Crystal  System  Functional  Remark  Φn (P pointing away from the interface) [eV]  Conduction-band offset from the electrode Fermi level (P toward the interface) [eV]  Hole Schottky barrier height with polarization pointing away from the interface [eV]  Φp (P pointing toward the interface) [eV]
a shorted capacitor of tetragonal (P4mm) PbTiO3 (001) between Pt(001) electrodes  17 cation planes thick, ending in PbO, fcc Pt strained to fit the film, abrupt single-domain model, with Ca in place of all the outermost cations at its top interface, polarized toward the top interface  PBEsol with a finer k-mesh on r²SCAN+rVV10 geometries  the same calculation in HSE06 missed its lab check; carriers spilled into the film in r2SCAN+rVV10, so barriers and fields reflect a pinned band edge, not the interface  0.90  -0.26  0.70  1.86
shorted thin-film capacitor of wurtzite-structured Al0.67Sc0.33N(0001) with N-terminated NbN(111) as top and bottom electrodes  single-domain film of 8 cation layers, zigzag-chain ordering of the minority cation, abrupt interfaces, rocksalt NbN coherently strained to the film  PBEsol on r²SCAN+rVV10 geometries  the same calculation in HSE06 missed its lab check; the electrode is strained by up to 5.0%; an electrode reconstructed  1.39  1.28  1.45  1.57
a shorted capacitor of wurtzite AlN (0001) between W(110) electrodes  10 cation planes thick, bcc W strained to fit the film, abrupt single-domain model  HSE06 band edges on the r²SCAN+rVV10 line-up  this method missed its lab check  2.19  3.07  3.50  2.62
shorted thin-film capacitor of wurtzite-structured Al0.67Sc0.33N(0001) with Ti-terminated TiN(111) as top and bottom electrodes  8 cation planes thick, ordered alloy with zigzag chains of the rarer cation, at -1% biaxial strain, rock-salt TiN strained to fit the film, abrupt single-domain model  r²SCAN+rVV10  the same calculation in HSE06 missed its lab check; the electrode is strained by up to 6.5%  0.83  1.94  2.69  1.58